First-principles data

- vitreous HfO₂, reaction Hf-O + HBr → Hf-Br + H-O of one molecule with one Hf-O bond, at one 2.08 Å bond picked for a low product, with the attacked Hf bonded to 6 O, and the leaving O to 3 Hf at angles of 111° and 139° to the bond: PBE0-D3(BJ) on r²SCAN+rVV10 geometries (remark: a learned potential made the glass) computed gamma-point energy gap of the simulation cell before exposure to the molecule 6.44 eV